| compound | symmetry | case | functional | remark | formation energy relative to that of Cl's most stable site (extreme Co-rich limit, where a native defect costs no energy) [eV] | formation energy relative to that of Cl's most stable site (extreme Si-rich limit, where a native defect costs no energy) [eV] | formation energy relative to that of Cl's most stable site (chemical potentials midway between their two extremes) [eV] |
|---|---|---|---|---|---|---|---|
| cubic cobalt disilicide (CoSi2) | Fm-3m, #225 | one extra Cl atom, having replaced one Co by kick-out, that Co pushed off its site | GGA-PBEsol | not checked against measurements; probably only metastable against splitting into two defects | 0.47 | 1.19 | 0.76 |